r²SCAN ΔSCF on r²SCAN+rVV10 geometries run on (101)-oriented α-cristobalite SiO₂ with 4.9 × 10¹⁴ surface OCH₃ groups/cm², surface O atom (bonded to 2 Si, and to Hf of the adsorbate; 2.2 Å below the adsorbate-free surface's top heavy atom) beside intact adsorbed HfCl4, surface coverage 0.61 nm⁻² (remark: its lab check passed, but had no case like this) finished: BE(O 1s) relative to E_vac of the surface prior to adsorption (single-line experimental calibration) = 537.70 eV, ΔEB(O 1s) relative to the substrate line = 0.84 eV, initial-state contribution to the O 1s core-level shift relative to the substrate peak = 1.04 eV, screening component of the substrate-referenced oxygen 1s binding-energy shift = -0.20 eV
r²SCAN ΔSCF on r²SCAN+rVV10 geometries run on wurtzite ZnO(101̄0) fluorinated to 11.9 F/nm², O atom (bonded to H and C, and to Zn of the surface; donating an H bond to O) of intact adsorbed MeOH, surface coverage 0.75 nm⁻² (remark: its lab check passed, but had no case like this; the surface is metastable, as it has a lower form) finished: BE(O 1s) relative to E_vac of the surface prior to adsorption (single-line experimental calibration) = 539.01 eV, ΔEB(O 1s) relative to the substrate line = 1.84 eV, initial-state contribution to the O 1s core-level shift relative to the substrate peak = 0.15 eV, screening component of the substrate-referenced oxygen 1s binding-energy shift = 1.69 eV
r²SCAN ΔSCF on r²SCAN+rVV10 geometries run on bare monoclinic HfO2(-111), O atom (bonded to C and Si, and to Hf of the surface; one of 3 alike) of intact adsorbed Si(OEt)4, coverage 0.76 per nm² (remark: its lab check passed, but had no case like this) finished: BE(O 1s) relative to E_vac of the surface prior to adsorption (single-line experimental calibration) = 537.83 eV, ΔEB(O 1s) relative to the substrate line = 2.34 eV, initial-state contribution to the O 1s core-level shift relative to the substrate peak = 1.39 eV, screening component of the substrate-referenced oxygen 1s binding-energy shift = 0.95 eV
r²SCAN ΔSCF on r²SCAN+rVV10 geometries run on hydroxylated α-Al₂O₃(0001) surface with 15.3 bridging OH groups per nm², surface O atom (bonded to H and 2 Al, and to Al of the adsorbate; level with the adsorbate-free surface's top heavy atom) beside the adsorbed product of the step O-AlMe(OiPr)* + H2O → O-Al(OH)(OiPr)* + CH4 (earlier: AlMe2(OiPr) monomer binds at O-H and loses Me as CH4), surface coverage 0.73 nm⁻² (remark: its lab check passed, but had no case like this; the product may have lower forms) finished: BE(O 1s) relative to E_vac of the surface prior to adsorption (single-line experimental calibration) = 536.23 eV, ΔEB(O 1s) relative to the substrate line = 1.99 eV, initial-state contribution to the O 1s core-level shift relative to the substrate peak = 1.25 eV, screening component of the substrate-referenced oxygen 1s binding-energy shift = 0.74 eV
r²SCAN ΔSCF on r²SCAN+rVV10 geometries run on hydroxylated m-ZrO₂(1̄11) at a bridging OH coverage of 4.5 nm⁻², surface O atom (bonded to Zr, and to Ga of the adsorbate; accepting an H bond from O; 0.3 Å above the adsorbate-free surface's top heavy atom) beside the adsorbed product of the step O-H* + GaMe3 → O-GaMe2* + CH4, surface coverage 0.75 nm⁻² (remark: its lab check passed, but had no case like this; the product may have lower forms) finished: BE(O 1s) relative to E_vac of the surface prior to adsorption (single-line experimental calibration) = 533.80 eV, ΔEB(O 1s) relative to the substrate line = -0.86 eV, initial-state contribution to the O 1s core-level shift relative to the substrate peak = -0.99 eV, screening component of the substrate-referenced oxygen 1s binding-energy shift = 0.13 eV
r²SCAN ΔSCF on r²SCAN+rVV10 geometries run on pristine (0001) facet of hexagonal-phase La₂O₃, surface O atom (bonded to 4 La; 1.1 Å below the adsorbate-free surface's top heavy atom) beside reacted SiHCl3 (split into Cl2HSi (on La and O) and Cl (on La)), surface coverage 0.83 nm⁻² (remark: its lab check passed, but had no case like this; other products may be lower; a little less sure, as it converged slowly) finished: BE(O 1s) relative to E_vac of the surface prior to adsorption (single-line experimental calibration) = 532.93 eV
r²SCAN ΔSCF on r²SCAN+rVV10 geometries run on bare Mo(110) slab, O atom (bonded to C and Hf, and to Mo of the surface) of intact adsorbed Hf(MeCp)2Me(OMe), surface coverage 0.65 nm⁻² (remark: its lab check passed, but had no case like this; partly dissociated, with a bond stretched by over 18%; at best metastable, as a reacted form is lower) finished: EB(O 1s) (EF = 0, calibrated to one experimental line) = 532.14 eV
PBEsol ΔSCF on r²SCAN+rVV10 geometries run on bare Ta(110) slab, O atom (bonded to H and C, and to 2 Ta of the surface) of intact adsorbed hexafluoroacetylacetone (enol), surface coverage 0.81 nm⁻² (remark: its lab check passed, but had no case like this) finished: EB(O 1s) (EF = 0, calibrated to one experimental line) = 534.26 eV
r²SCAN ΔSCF on r²SCAN+rVV10 geometries run on bare Cu(110) slab, O atom (in OH; bonded to H, and to 2 Cu of the surface) of the adsorbed product of the step H2O → OH* + H* (H2O dissociates at a bond to H), surface coverage 0.93 nm⁻² (remark: the product may have lower forms) finished: EB(O 1s) (EF = 0, calibrated to one experimental line) = 530.45 eV
PBEsol ΔSCF on r²SCAN+rVV10 geometries run on TiN(111) with a complete O monolayer at the would-be N positions and 1/3 ML of H bound to O, surface O atom (bonded to 3 Ti, and to Zn of the adsorbate; 0.1 Å below the adsorbate-free surface's top heavy atom; one of 3 alike) beside the adsorbed product of the step O-H* + ZnEt2 → O-ZnEt* + C2H6, surface coverage 1.08 nm⁻² (remark: its lab check passed, but had no case like this; an idealized termination; the product may have lower forms) finished: EB(O 1s) (EF = 0, calibrated to one experimental line) = 530.46 eV
HSE06 ΔSCF on r²SCAN+rVV10 geometries run on β-Ga₂O₃ (010) surface without adsorbates, surface O atom (bonded to 2 Ga, and to Al of the adsorbate; 0.4 Å above the adsorbate-free surface's top heavy atom) beside reacted AlCl3 (split into AlCl2 (on Ga and O) and Cl (on Ga)), surface coverage 0.73 nm⁻² (remark: its lab check passed, but had no case like this; the surface is metastable, as it has a lower form; other products may be lower) finished: BE(O 1s) relative to E_vac of the surface prior to adsorption (single-line experimental calibration) = 537.91 eV, ΔEB(O 1s) relative to the substrate line = 1.62 eV
PBEsol ΔSCF on r²SCAN+rVV10 geometries run on GaN(0001) with its top Ga layer fully capped by OH and H₂O in a 3:1 ratio, surface O atom (bonded to H and Ga, and to Zn of the adsorbate; donating an H bond to O; level with the adsorbate-free surface's top heavy atom; one of 3 alike) beside the adsorbed product of the step O-H* + ZnEt2 → O-ZnEt* + C2H6, surface coverage 0.95 nm⁻² (remark: its lab check passed, but had no case like this; the slab has an unscreened polarization field; the surface is metastable, as it has a lower form; the slab's own field lowers the top's lines by roughly 0.2 eV against the substrate's; the product may have lower forms) finished: BE(O 1s) relative to E_vac of the surface prior to adsorption (single-line experimental calibration) = 536.25 eV